First-principles data

Crystal & Case & Method & Remark & Result \\
\hline
reaction Al(N(CH3)2)3* → Al(N(CH3)2)2* + N(CH3)2* on Al-terminated RuAl(100) precovered with 1.9 acac per nm² & 1.61 nm² cell, acac: acetylacetonate & harmonic transition-state theory on RPBE//rev-vdW-DF2 & the barrier may be far too high, as the path may not begin at the reactant's lowest pose; the layer rearranges into a higher form than its reference, and a lower one may exist; may be too fast, as any rise to the separated fragments isn't counted; the reactant is unbound in this method, so this means little & 200 °C forward rate constant, log10(k/s⁻¹) 9.2; 300 °C forward rate constant, log10(k/s⁻¹) 10.0; 400 °C forward rate constant, log10(k/s⁻¹) 10.6 \\
reaction MoCp2* → Mo(Cp)* + (Cp)* on Mo/N-terminated β-Mo2N(001) & - & harmonic transition-state theory on RPBE//rev-vdW-DF2 & an adsorbate's ring lies on the surface, and has nearly left its metal & 200 °C forward rate constant, log10(k/s⁻¹) 8.2; 300 °C forward rate constant, log10(k/s⁻¹) 9.3; 400 °C forward rate constant, log10(k/s⁻¹) 10.1 \\
the reaction POF3* → PF3* + O* on Rh(100) & - & harmonic transition-state theory on r2SCAN+rVV10//rev-vdW-DF2 & the same calculation in rev-vdW-DF2 missed its lab check on barriers & 200 °C forward rate constant, log10(k/s⁻¹) 10.7; 300 °C forward rate constant, log10(k/s⁻¹) 11.1; 400 °C forward rate constant, log10(k/s⁻¹) 11.4; base-10 logarithm of the per-site reverse rate constant in s⁻¹ at 300 °C and unit coverages 6.1; log10 γ at 300 °C, γ = reaction probability per gas-surface collision 0.0 \\
the reaction chd* → cyclo[CH2CHCHCHCHCH]* + H* on Mo(110) precovered with 10.7 CO per nm² & 1.12 nm² cell, chd: 1,3-cyclohexadiene & harmonic transition-state theory on r2SCAN+rVV10//rev-vdW-DF2 & the same calculation in rev-vdW-DF2 missed its lab check on clean surfaces' barriers; may be too fast, as any rise to the separated fragments isn't counted & 200 °C forward rate constant, log10(k/s⁻¹) 11.5; 300 °C forward rate constant, log10(k/s⁻¹) 11.2; 400 °C forward rate constant, log10(k/s⁻¹) 11.0 \\